DFT results

[r2SCAN+SOC] tetragonal Zr3In2Al in P4/mmm, neutral interstitial hydrogen atom, 24-atom supercell: density of states within about 0.4 eV of the Fermi energy = 0.580 states/eV per atom
[r2SCAN+D3(BJ)] monoclinic CaB2N4H16 in C2/m, cadmium substituting for boron, 1 in every 6 substituted: length of lattice vector a = 10.24 Å, b = 8.711 Å, c lattice constant = 4.606 Å, ⟨dNN⟩ (dopant site, 4-fold coordination) = 1.788 Å, relative change in volume per atom = 6.821 %